First-principles data

Compound & Symmetry & System & Theory & Strain normal to the (110) plane [%] \\
\hline
NbZrO4 & P-4m2 & (110) biaxial strain, ε = -1.5% & PBE & 0.830 \\
Ba2NbTiO6 & P4/mmm & (110) biaxial strain, ε = -1% & PBEsol & 0.691 \\
Fe4SbAs & P4mm & -2.4% biaxial strain in the (110) plane & PBEsol & 3.014 \\
In2GaAl3P6 & P-4m2 & (110) biaxial strain, ε = -1% & PBEsol & 1.028 \\